First-principles data

(110)-oriented NbZr2Hf2N5 surface [I4mm], 4.5 Å film by HSE03 → work function 2.81 eV
RhAg2Ir4 [Cmcm] by HSE06 hybrid DFT (remark: doubtful: it includes the strain energy of another functional's geometry) → E_f 0.30 eV atom⁻¹
W3V2CN4 [P3m1], neutral C vacancy, 40-atom cell, from the pure elements by HSE06 hybrid DFT (remark: doubtful: it includes the strain energy of another functional's geometry) → E_form 2.69 eV
NaCd4As3 [R-3m] by HSE06 hybrid DFT → DOS near EF (about ±0.4 eV) 0.041 states/eV per atom
Fe2Cu2Sr3As4 [P-3m1], neutral As antisite on the Fe site, 33-atom cell by HISS → DOS near EF (about ±0.4 eV) 0.101 states/eV per atom, spin polarization around the Fermi energy -38.83 %, cell spin magnetic moment 18.79 Bohr magnetons, largest on-site spin moment 3.586 Bohr magnetons
V3ScO6 [R3] by PET-OMat-S (machine-learned potential) → B0 190 GPa
Ge2N2O [Cmc2_1], Re substitutional on Ge, 25% Re by MS1 (remark: doubtful) → calculated maximum bandgap in the neighbourhood of the Fermi energy 1.755 eV
(010)-oriented GaNiV4 surface [Cmmm], 12.4 Å film by HSE06 hybrid DFT → calculated Eg 0.00 eV